Formula & Symmetry & System & Functional & Remark & Result \\
\hline
HfSiO4 & I41/amd & N on O's site next to Si on Hf's site, charge 0, spin 1/2, about Cs symmetry, nucleus: O with 2 Si at 1.66 to 1.80 Å and 1 Hf at 2.48 Å, 2.64 Å from the atom with the most spin, mean of 2 alike & DD-PBE0 on HSE06 geometries & - & isotropic ¹⁷O hyperfine coupling a -7.82 MHz; axial ¹⁷O hyperfine coupling b (A∥ = a + 2b) -3.27 MHz; quadrupole coupling eQVzz/h of ¹⁷O -5.92 MHz; net spin on the atom (in its Voronoi cell) 0.017 electrons \\
tetragonal strontium titanate & I4/mcm & manganese replacing titanium (MnTi), charge 0, spin 3/2, about C1 symmetry, nucleus: O with 1 Mn at 1.86 Å, 1 Ti at 2.07 Å and 4 Sr at 2.68 to 2.76 Å, 1.86 Å from the atom with the most spin, mean of 2 alike & HSE06 hybrid DFT & some of the distortion may be the host's own; its structure isn't quite that of the measured centre & isotropic ¹⁷O hyperfine coupling a 0.07 MHz; axial ¹⁷O hyperfine coupling b (A∥ = a + 2b) 4.47 MHz; quadrupole coupling eQVzz/h of ¹⁷O -5.29 MHz; field-gradient asymmetry η 0.01; net spin on the atom (in its Voronoi cell) 0.023 electrons; net p spin on the atom (in its PAW sphere) 0.007 electrons \\
monoclinic hafnium oxide & - & sulfur replacing oxygen adjacent to tin replacing hafnium (SO–SnHf), charge -1, spin 1/2, on the O site with 3 Hf at a mean 2.08 Å, about C1 symmetry, nucleus: O with 3 Hf at 2.09 to 2.24 Å and 1 Sn at 2.13 Å, 2.13 Å from the atom with the most spin & PBEsol on HSE06 geometries & this charge is never the stable one & isotropic ¹⁷O hyperfine coupling a -76.5 MHz; axial ¹⁷O hyperfine coupling b (A∥ = a + 2b) -8.15 MHz; quadrupole coupling eQVzz/h of ¹⁷O -2.07 MHz; net spin on the atom (in its Voronoi cell) 0.068 electrons \\
α-quartz silica & - & gallium replacing silicon adjacent to zirconium replacing silicon (GaSi–ZrSi), charge 0, spin 1/2, about C1 symmetry, nucleus: O with 1 Si at 1.61 Å and 1 Ga at 1.80 Å, 2.46 Å from the atom with the most spin & PBEsol on HSE06 geometries & HSE06, which gave the structure, may spread the hole too far & isotropic ¹⁷O hyperfine coupling a -18.5 MHz; axial ¹⁷O hyperfine coupling b (A∥ = a + 2b) -40.2 MHz; quadrupole coupling eQVzz/h of ¹⁷O -2.96 MHz; net spin on the atom (in its Voronoi cell) 0.252 electrons \\
monoclinic ZrO2 & P21/c & Zn on Zr's site, charge -1, spin 1/2, about C1 symmetry, nucleus: O with 3 Zr at 2.07 to 2.18 Å, 2.39 Å from the atom with the most spin & DD-PBE0 on HSE06 geometries & this charge is never the stable one & isotropic ¹⁷O hyperfine coupling a -29.6 MHz; axial ¹⁷O hyperfine coupling b (A∥ = a + 2b) -28.9 MHz; quadrupole coupling eQVzz/h of ¹⁷O -2.38 MHz; net spin on the atom (in its Voronoi cell) 0.173 electrons \\
hexagonal germanium dioxide & - & hafnium replacing germanium adjacent to silicon replacing germanium (HfGe–SiGe), charge +1, spin 1/2, about C1 symmetry, nucleus: O with 1 Si at 1.60 Å and 1 Ge at 1.76 Å, 2.53 Å from the atom with the most spin & DD-PBE0 on HSE06 geometries & HSE06, which gave the structure, may spread the hole too far & isotropic ¹⁷O hyperfine coupling a -6.05 MHz; axial ¹⁷O hyperfine coupling b (A∥ = a + 2b) -19.5 MHz; quadrupole coupling eQVzz/h of ¹⁷O -6.08 MHz; net spin on the atom (in its Voronoi cell) 0.107 electrons \\
α-alumina & R-3c & rhenium replacing aluminum (ReAl), charge -1, spin 1/2, about C1 symmetry, nucleus: O with 3 Al at 1.79 to 1.94 Å and 1 Re at 2.08 Å, 2.08 Å from the atom with the most spin & r2SCAN on HSE06 geometries & in a test radical the isotropic part was over 25% off the all-electron value & isotropic ¹⁷O hyperfine coupling a -2.26 MHz; axial ¹⁷O hyperfine coupling b (A∥ = a + 2b) -5.46 MHz \\
magnesium oxide & - & fluorine replacing oxygen adjacent to scandium replacing magnesium (FO–ScMg), charge +1, spin 1/2, about C2v symmetry, nucleus: O with 5 Mg at 2.04 to 2.12 Å and 1 Sc at 2.16 Å, 2.16 Å from the atom with the most spin & DD-PBE0 on HSE06 geometries & - & isotropic ¹⁷O hyperfine coupling a 0.88 MHz; axial ¹⁷O hyperfine coupling b (A∥ = a + 2b) -4.50 MHz; quadrupole coupling eQVzz/h of ¹⁷O -0.72 MHz; net spin on the atom (in its Voronoi cell) 0.039 electrons \\
HZO & Pc & nitrogen replacing oxygen adjacent to nitrogen replacing oxygen (NO–NO), polar orthorhombic phase, Hf and Zr in alternate (001) planes, charge +3, spin 1/2, on the O site with 2 Hf and 1 Zr at a mean 2.11 Å and the O site with 2 Hf and 2 Zr at a mean 2.19 Å, about C1 symmetry, nucleus: O with 1 Hf at 2.01 Å and 2 Zr at 2.05 to 2.13 Å, 2.89 Å from the atom with the most spin & HSE06 hybrid DFT & - & isotropic ¹⁷O hyperfine coupling a -6.35 MHz; axial ¹⁷O hyperfine coupling b (A∥ = a + 2b) -2.46 MHz; net spin on the atom (in its Voronoi cell) 0.014 electrons; net s spin on the atom (in its PAW sphere) 0.001 electrons; net p spin on the atom (in its PAW sphere) 0.011 electrons \\
rutile TiO2 & P42/mnm & Co on Ti's site, charge +2, spin 3/2, about Cs symmetry, nucleus: O with 3 Ti at 1.93 to 2.01 Å, 2.78 Å from the atom with the most spin & PBEsol on HSE06 geometries & a lower, rearranged state exists & isotropic ¹⁷O hyperfine coupling a -2.47 MHz; axial ¹⁷O hyperfine coupling b (A∥ = a + 2b) 1.59 MHz; quadrupole coupling eQVzz/h of ¹⁷O 0.99 MHz; net spin on the atom (in its Voronoi cell) 0.056 electrons \\
cassiterite (tin dioxide) & - & gold replacing tin (AuSn), charge 0, spin 1/2, about C2h symmetry, nucleus: O with 1 Au at 2.03 Å and 2 Sn at 2.07 to 2.10 Å, 2.03 Å from the atom with the most spin, mean of 2 alike & HSE06 hybrid DFT & - & isotropic ¹⁷O hyperfine coupling a -16.4 MHz; axial ¹⁷O hyperfine coupling b (A∥ = a + 2b) -5.58 MHz; quadrupole coupling eQVzz/h of ¹⁷O 9.31 MHz; field-gradient asymmetry η 0.72; net spin on the atom (in its Voronoi cell) 0.030 electrons; net s spin on the atom (in its PAW sphere) 0.002 electrons \\
beta-Ga2O3 & C2/m & Sr on Ga's site, charge 0, spin 1/2, on the Ga site with 6 O at a mean 2.00 Å, about C1 symmetry, nucleus: O with 3 Ga at 1.86 to 2.05 Å, 2.38 Å from the atom with the most spin & DD-PBE0 on HSE06 geometries & a lower, rearranged state exists & isotropic ¹⁷O hyperfine coupling a -67.2 MHz; axial ¹⁷O hyperfine coupling b (A∥ = a + 2b) -48.4 MHz; quadrupole coupling eQVzz/h of ¹⁷O 2.96 MHz; net spin on the atom (in its Voronoi cell) 0.292 electrons \\
zircon-type ZrSiO4 & - & lanthanum replacing zirconium adjacent to interstitial hydrogen (La_Zr–H_i), charge +2, spin 1, about C1 symmetry, nucleus: O with 1 Si at 1.60 Å, 1 Zr at 2.17 Å and 1 La at 2.41 Å, 2.33 Å from the atom with the most spin & r2SCAN on HSE06 geometries & the defect's images may have set the spin's place; in a test radical the isotropic part was over 25% off the all-electron value & isotropic ¹⁷O hyperfine coupling a -10.2 MHz; axial ¹⁷O hyperfine coupling b (A∥ = a + 2b) -16.0 MHz \\
c-indium oxide & - & rhodium replacing indium (RhIn), charge +2, spin 1, on the In site with 6 O at a mean 2.18 Å, about Ci symmetry, nucleus: O with 1 Rh at 2.02 Å and 3 In at 2.22 to 2.28 Å, 2.02 Å from the atom with the most spin, mean of 2 alike & DD-PBE0 on HSE06 geometries & - & isotropic ¹⁷O hyperfine coupling a -0.24 MHz; axial ¹⁷O hyperfine coupling b (A∥ = a + 2b) -2.28 MHz; quadrupole coupling eQVzz/h of ¹⁷O -5.47 MHz; net spin on the atom (in its Voronoi cell) 0.006 electrons \\